First-principles data

sublimation 1/2 In2(tBu)4(C2H6NO)2(s) → InC10H24NO(g) (C2H6NO has SMILES CN(C)[O-]), molecular crystal, SG P-1, 2 f.u./primitive cell, hypothetical packing modeled on the Ga analog
functional: PBE0-D4//rev-vdW-DF2
remark: the same calculation in rev-vdW-DF2 missed its lab check on differences between like compounds; the real compound may be bridged, and far less volatile
magnitude of the static lattice energy (vibrations neglected): 142.0 kJ mol⁻¹
latent heat of sublimation at 298 K, estimated by subtracting 2RT from the static energy: 137.0 kJ mol⁻¹

solid Fe(C7H7O2)2 (C7H7O2 has SMILES COC([O-])=C1C=CC=C1), crystal of discrete molecules packed in C2/c, 4 f.u. in the primitive cell
functional: PBE0-D4//rev-vdW-DF2
remark: the same calculation in rev-vdW-DF2 missed its lab check on differences between like compounds
magnitude of the static lattice energy (vibrations neglected): 112.6 kJ mol⁻¹
latent heat of sublimation at 298 K, estimated by subtracting 2RT from the static energy: 107.7 kJ mol⁻¹
D4 contribution to ΔE_sub (static): 105.1 kJ mol⁻¹

solid Dy(C5Me5)2(allyl), crystal of discrete molecules packed in I-4, 4 f.u. in the primitive cell
functional: r2SCAN+rVV10//rev-vdW-DF2
remark: the same calculation in rev-vdW-DF2 missed its lab check on differences between like compounds
magnitude of the static lattice energy (vibrations neglected): 134.6 kJ mol⁻¹
latent heat of sublimation at 298 K, estimated by subtracting 2RT from the static energy: 129.7 kJ mol⁻¹

the sublimation Al2(C6H14NO)2(Me)4(s) → Al2(C6H14NO)2(Me)4(g) (C6H14NO has SMILES CC(C)N([O-])C(C)C), molecular crystal, space group P-1, 1 formula unit per primitive cell
functional: r2SCAN+rVV10//rev-vdW-DF2
remark: the same calculation in rev-vdW-DF2 missed its lab check on differences between like compounds
magnitude of the static lattice energy (vibrations neglected): 132.2 kJ mol⁻¹
ΔH_sub(298 K): 129.6 kJ mol⁻¹

the sublimation Cu4(C6H6F9O3P)4(O2CCF3)4(s) → Cu4(C6H6F9O3P)4(O2CCF3)4(g) (C6H6F9O3P has SMILES FC(F)(F)COP(OCC(F)(F)F)OCC(F)(F)F), molecular crystal, space group C2/c, 2 formula units per primitive cell, an ordered model of a disordered crystal
functional: r2SCAN-D4//rev-vdW-DF2
remark: the same calculation in rev-vdW-DF2 missed its lab check on differences between like compounds
magnitude of the static lattice energy (vibrations neglected): 205.7 kJ mol⁻¹
latent heat of sublimation at 298 K, estimated by subtracting 2RT from the static energy: 200.8 kJ mol⁻¹
D4 contribution to ΔE_sub (static): 132.7 kJ mol⁻¹

sublimation Al2(CH2SiMe3)4(OSiMe3)2(s) → Al2(CH2SiMe3)4(OSiMe3)2(g) (CH2SiMe3 has SMILES C[Si](C)(C)[CH2-]), molecular crystal, SG P-1, 2 f.u./primitive cell, hypothetical packing modeled on the In analog
functional: PBE0-D4//rev-vdW-DF2
remark: the same calculation in rev-vdW-DF2 missed its lab check on differences between like compounds
magnitude of the static lattice energy (vibrations neglected): 138.5 kJ mol⁻¹
latent heat of sublimation at 298 K, estimated by subtracting 2RT from the static energy: 133.6 kJ mol⁻¹
D4 contribution to ΔE_sub (static): 162.8 kJ mol⁻¹

solid Cr(C12H18)(CO)3 (C12H18 has SMILES Cc1c(C)c(C)c(C)c(C)c1C), molecular crystal, space group Pbca, 8 formula units per primitive cell
functional: r2SCAN+rVV10//rev-vdW-DF2
remark: the same calculation in rev-vdW-DF2 missed its lab check on differences between like compounds
magnitude of the static lattice energy (vibrations neglected): 132.3 kJ mol⁻¹
ΔH_sub(298 K): 127.5 kJ mol⁻¹

solid La(thd)3(C7H10N2) (C7H10N2 has SMILES CN(C)c1ccncc1), molecular crystal, s.g. P21, 2 f.u. per primitive cell, hypothetical, samarium-analogue packing
functional: PBE0-D4//rev-vdW-DF2
remark: the same calculation in rev-vdW-DF2 missed its lab check on differences between like compounds
magnitude of the static lattice energy (vibrations neglected): 181.8 kJ mol⁻¹
latent heat of sublimation at 298 K, estimated by subtracting 2RT from the static energy: 176.8 kJ mol⁻¹
D4 contribution to ΔE_sub (static): 229.9 kJ mol⁻¹

solid V(C11H21Si2)2 (C11H21Si2 has SMILES C[Si](C)(C)c1cc[c-]([Si](C)(C)C)c1), crystal of discrete molecules packed in C2/c, 2 f.u. in the primitive cell
functional: r2SCAN-D4//rev-vdW-DF2
remark: the same calculation in rev-vdW-DF2 missed its lab check on differences between like compounds
magnitude of the static lattice energy (vibrations neglected): 116.2 kJ mol⁻¹
ΔH_sub(298 K): 112.3 kJ mol⁻¹
D4 contribution to ΔE_sub (static): 91.9 kJ mol⁻¹

solid Hf(C8H14NO2)2(NEt2)2 (C8H14NO2 has SMILES COCCN=C(C)C=C(C)[O-]), molecular crystal, SG P21/c, 4 f.u./primitive cell, hypothetical packing modeled on the Zr analog
functional: rev-vdW-DF2
remark: this method missed its lab check on differences between like compounds; this functional's sublimation energies depend on the pseudopotentials
magnitude of the static lattice energy (vibrations neglected): 158.8 kJ mol⁻¹
latent heat of sublimation at 298 K, estimated by subtracting 2RT from the static energy: 153.9 kJ mol⁻¹
energy cost of breaking up the lattice into free molecules without geometry relaxation: 169.4 kJ mol⁻¹
energy change on relaxing an isolated molecule from its crystal geometry: -10.5 kJ mol⁻¹

the sublimation Cd2(C12H28NP2Se2)2(Me)2(s) → Cd2(C12H28NP2Se2)2(Me)2(g) (C12H28NP2Se2 has SMILES CC(C)P(=[Se])(N=P([Se-])(C(C)C)C(C)C)C(C)C), molecular crystal, space group P-1, 1 formula unit per primitive cell
functional: PBE0-D4//rev-vdW-DF2
remark: the same calculation in rev-vdW-DF2 missed its lab check on differences between like compounds
magnitude of the static lattice energy (vibrations neglected): 209.7 kJ mol⁻¹
ΔH_sub(298 K): 206.7 kJ mol⁻¹
D4 contribution to ΔE_sub (static): 230.5 kJ mol⁻¹

solid Ce(C13H23)3 (C13H23 has SMILES C=C(C=C([CH2-])C(C)(C)C)C(C)(C)C), crystal of discrete molecules packed in P-1, 2 f.u. in the primitive cell
functional: r2SCAN+rVV10//rev-vdW-DF2
remark: the same calculation in rev-vdW-DF2 missed its lab check on differences between like compounds
magnitude of the static lattice energy (vibrations neglected): 176.8 kJ mol⁻¹
latent heat of sublimation at 298 K, estimated by subtracting 2RT from the static energy: 171.8 kJ mol⁻¹

sublimation In2(C5H10N)2(Me)4(s) → In2(C5H10N)2(Me)4(g) (C5H10N has SMILES [NH-]C1CCCC1), molecular crystal, space group P21, hypothetical packing copied from the Al analogue
functional: r2SCAN-D4//rev-vdW-DF2
remark: the same calculation in rev-vdW-DF2 missed its lab check on differences between like compounds; the real compound may be bridged, and far less volatile
magnitude of the static lattice energy (vibrations neglected): 117.2 kJ mol⁻¹
ΔH_sub(298 K): 112.0 kJ mol⁻¹
D4 contribution to ΔE_sub (static): 78.8 kJ mol⁻¹

Yb₂(C₅H₅)₄(NH₂)₂ sublimation to YbC₁₀H₁₂N vapor (per 1/2 mol of Yb₂(C₅H₅)₄(NH₂)₂), molecular crystal, space group I222
functional: r2SCAN+rVV10//rev-vdW-DF2
remark: the same calculation in rev-vdW-DF2 missed its lab check on differences between like compounds
magnitude of the static lattice energy (vibrations neglected): 216.0 kJ mol⁻¹
ΔH_sub(298 K): 207.7 kJ mol⁻¹

solid Sc(C11H20NO2)3 (C11H20NO2 has SMILES COCCN=C(C)C=C([O-])C(C)(C)C), molecular crystal, SG P-1, 2 f.u./primitive cell, hypothetical packing modeled on the Er analog
functional: rev-vdW-DF2
remark: this method missed its lab check on differences between like compounds; this functional's sublimation energies depend on the pseudopotentials
magnitude of the static lattice energy (vibrations neglected): 180.8 kJ mol⁻¹
latent heat of sublimation at 298 K, estimated by subtracting 2RT from the static energy: 175.8 kJ mol⁻¹
energy cost of breaking up the lattice into free molecules without geometry relaxation: 203.5 kJ mol⁻¹
energy change on relaxing an isolated molecule from its crystal geometry: -22.7 kJ mol⁻¹

solid C16H48SeSi8 (SMILES C[Si](C)(C)[Si]1([Si](C)(C)C)[Se][Si]([Si](C)(C)C)([Si](C)(C)C)[Si](C)(C)[Si]1(C)C), crystal of discrete molecules packed in P2/c, 2 f.u. in the primitive cell
functional: r2SCAN-D4//rev-vdW-DF2
remark: the same calculation in rev-vdW-DF2 missed its lab check on differences between like compounds
magnitude of the static lattice energy (vibrations neglected): 122.0 kJ mol⁻¹
latent heat of sublimation at 298 K, estimated by subtracting 2RT from the static energy: 117.1 kJ mol⁻¹
D4 contribution to ΔE_sub (static): 93.1 kJ mol⁻¹

solid Lu(C9H19N2)(C5Me5)2 (C9H19N2 has SMILES CCC(=NC(C)C)[N-]C(C)C), molecular crystal, SG P21/c, 4 f.u./primitive cell, hypothetical packing modeled on the Y analog
functional: PBE0-D4//rev-vdW-DF2
remark: the same calculation in rev-vdW-DF2 missed its lab check on differences between like compounds
magnitude of the static lattice energy (vibrations neglected): 121.0 kJ mol⁻¹
latent heat of sublimation at 298 K, estimated by subtracting 2RT from the static energy: 116.1 kJ mol⁻¹
D4 contribution to ΔE_sub (static): 143.0 kJ mol⁻¹

sublimation Zn2(C6H14O2PSe2)4(s) → Zn2(C6H14O2PSe2)4(g) (C6H14O2PSe2 has SMILES CC(C)OP(=[Se])([Se-])OC(C)C), crystal of discrete molecules packed in C2/c, 2 f.u. in the primitive cell
functional: r2SCAN+rVV10//rev-vdW-DF2
remark: the same calculation in rev-vdW-DF2 missed its lab check on differences between like compounds
magnitude of the static lattice energy (vibrations neglected): 232.2 kJ mol⁻¹
latent heat of sublimation at 298 K, estimated by subtracting 2RT from the static energy: 227.3 kJ mol⁻¹

solid Mn2(C8H6)(CO)6 (C8H6 has SMILES C1=CC2=CC=CC2=C1), molecular crystal, space group P-1, Z = 1 in the primitive cell
functional: rev-vdW-DF2
remark: this method missed its lab check on differences between like compounds; this functional's sublimation energies depend on the pseudopotentials
magnitude of the static lattice energy (vibrations neglected): 124.7 kJ mol⁻¹
ΔH_sub(298 K): 118.8 kJ mol⁻¹
energy cost of breaking up the lattice into free molecules without geometry relaxation: 130.2 kJ mol⁻¹
energy change on relaxing an isolated molecule from its crystal geometry: -5.6 kJ mol⁻¹

solid Pr(phen)(S2CNEt2)3, crystal of discrete molecules packed in P21/c, 4 f.u. in the primitive cell
functional: r2SCAN+rVV10//rev-vdW-DF2
remark: the same calculation in rev-vdW-DF2 missed its lab check on differences between like compounds
magnitude of the static lattice energy (vibrations neglected): 271.0 kJ mol⁻¹
latent heat of sublimation at 298 K, estimated by subtracting 2RT from the static energy: 266.0 kJ mol⁻¹

solid Sn(C5H8NS2)(tBu)2Cl (C5H8NS2 has SMILES S=C([S-])N1CCCC1), molecular crystal, space group P21/c, 8 formula units per primitive cell, an ordered model of a disordered crystal
functional: r2SCAN-D4//rev-vdW-DF2
remark: the same calculation in rev-vdW-DF2 missed its lab check on differences between like compounds
magnitude of the static lattice energy (vibrations neglected): 121.1 kJ mol⁻¹
latent heat of sublimation at 298 K, estimated by subtracting 2RT from the static energy: 116.1 kJ mol⁻¹
D4 contribution to ΔE_sub (static): 75.7 kJ mol⁻¹

sublimation In2(C4H7O3)2(Me)4(s) → In2(C4H7O3)2(Me)4(g) (C4H7O3 has SMILES COC(=O)C(C)[O-]), molecular crystal, space group P21
functional: r2SCAN+rVV10//rev-vdW-DF2
remark: the same calculation in rev-vdW-DF2 missed its lab check on differences between like compounds
magnitude of the static lattice energy (vibrations neglected): 147.6 kJ mol⁻¹
ΔH_sub(298 K): 140.6 kJ mol⁻¹

sublimation Y2(OtBu)2(C5H5)4(s) → Y2(OtBu)2(C5H5)4(g), molecular crystal, SG P21/c, 2 f.u./primitive cell, hypothetical packing modeled on the Er analog
functional: PBE0-D4//rev-vdW-DF2
remark: the same calculation in rev-vdW-DF2 missed its lab check on differences between like compounds
magnitude of the static lattice energy (vibrations neglected): 141.6 kJ mol⁻¹
ΔH_sub(298 K): 137.5 kJ mol⁻¹
D4 contribution to ΔE_sub (static): 154.9 kJ mol⁻¹

solid Pb(C12H20P)2 (C12H20P has SMILES CC(C)(C)c1ccc(C(C)(C)C)[p-]1), molecular crystal in P21/c with Z = 8 in the primitive cell, ordered approximant of a disordered structure
functional: r2SCAN+rVV10//rev-vdW-DF2
remark: the same calculation in rev-vdW-DF2 missed its lab check on differences between like compounds
magnitude of the static lattice energy (vibrations neglected): 143.3 kJ mol⁻¹
latent heat of sublimation at 298 K, estimated by subtracting 2RT from the static energy: 138.3 kJ mol⁻¹

solid Pd(C11H21N2)(allyl) (C11H21N2 has SMILES CC(=CC(C)=NC(C)C)[N-]C(C)C), crystal of discrete molecules packed in P21/c, 4 f.u. in the primitive cell
functional: r2SCAN-D4//rev-vdW-DF2
remark: the same calculation in rev-vdW-DF2 missed its lab check on differences between like compounds
magnitude of the static lattice energy (vibrations neglected): 109.9 kJ mol⁻¹
latent heat of sublimation at 298 K, estimated by subtracting 2RT from the static energy: 105.0 kJ mol⁻¹
D4 contribution to ΔE_sub (static): 71.1 kJ mol⁻¹

solid Al(CNtBu)(tBu)3, crystal of discrete molecules packed in P21/c, 8 f.u. in the primitive cell
functional: r2SCAN+rVV10//rev-vdW-DF2
remark: the same calculation in rev-vdW-DF2 missed its lab check on differences between like compounds
magnitude of the static lattice energy (vibrations neglected): 118.9 kJ mol⁻¹
latent heat of sublimation at 298 K, estimated by subtracting 2RT from the static energy: 113.9 kJ mol⁻¹

solid Zr(C9H15N2Si)4 (C9H15N2Si has SMILES Cc1cc[n-]c(=N[Si](C)(C)C)c1), crystal of discrete molecules packed in P-1, 4 f.u. in the primitive cell
functional: r2SCAN+rVV10//rev-vdW-DF2
remark: the same calculation in rev-vdW-DF2 missed its lab check on differences between like compounds
magnitude of the static lattice energy (vibrations neglected): 187.6 kJ mol⁻¹
latent heat of sublimation at 298 K, estimated by subtracting 2RT from the static energy: 182.7 kJ mol⁻¹

solid Fe(C10H12O)(CO)3 (C10H12O has SMILES CC(=O)C=CC1=CCCC=C1), crystal of discrete molecules packed in P21/c, 4 f.u. in the primitive cell
functional: r2SCAN-D4//rev-vdW-DF2
remark: the same calculation in rev-vdW-DF2 missed its lab check on differences between like compounds
magnitude of the static lattice energy (vibrations neglected): 110.3 kJ mol⁻¹
ΔH_sub(298 K): 104.7 kJ mol⁻¹
D4 contribution to ΔE_sub (static): 61.6 kJ mol⁻¹

sublimation Ag4(C6H14PSSe)4(s) → Ag4(C6H14PSSe)4(g) (C6H14PSSe has SMILES CC(C)P(=S)([Se-])C(C)C), molecular crystal in P21/c with Z = 4 in the primitive cell, ordered approximant of a disordered structure
functional: rev-vdW-DF2
remark: this method missed its lab check on differences between like compounds; this functional's sublimation energies depend on the pseudopotentials
magnitude of the static lattice energy (vibrations neglected): 254.4 kJ mol⁻¹
latent heat of sublimation at 298 K, estimated by subtracting 2RT from the static energy: 249.4 kJ mol⁻¹
energy cost of breaking up the lattice into free molecules without geometry relaxation: 269.5 kJ mol⁻¹
energy change on relaxing an isolated molecule from its crystal geometry: -15.1 kJ mol⁻¹

sublimation Ga2(C7H16NO2)2(Me)4(s) → Ga2(C7H16NO2)2(Me)4(g) (C7H16NO2 has SMILES COCCNCC(C)(C)[O-]), molecular crystal, SG P-1, 2 f.u./primitive cell, hypothetical packing modeled on the Al analog
functional: PBE0-D4//rev-vdW-DF2
remark: the same calculation in rev-vdW-DF2 missed its lab check on differences between like compounds
magnitude of the static lattice energy (vibrations neglected): 127.5 kJ mol⁻¹
latent heat of sublimation at 298 K, estimated by subtracting 2RT from the static energy: 122.5 kJ mol⁻¹
D4 contribution to ΔE_sub (static): 142.4 kJ mol⁻¹

solid Ca(dme)(C5H5)2, molecular crystal, space group Fdd2, 2 formula units per primitive cell
functional: PBE0-D4//rev-vdW-DF2
remark: the same calculation in rev-vdW-DF2 missed its lab check on differences between like compounds
magnitude of the static lattice energy (vibrations neglected): 119.9 kJ mol⁻¹
ΔH_sub(298 K): 113.7 kJ mol⁻¹
D4 contribution to ΔE_sub (static): 98.8 kJ mol⁻¹

sublimation 1/2 Al2(C5H10N)2(Me)4(s) → AlC7H16N(g) (C5H10N has SMILES [NH-]C1CCCC1), molecular P41212 phase with a 4-formula-unit primitive cell
functional: r2SCAN-D4//rev-vdW-DF2
remark: the same calculation in rev-vdW-DF2 missed its lab check on differences between like compounds
magnitude of the static lattice energy (vibrations neglected): 183.0 kJ mol⁻¹
ΔH_sub(298 K): 176.8 kJ mol⁻¹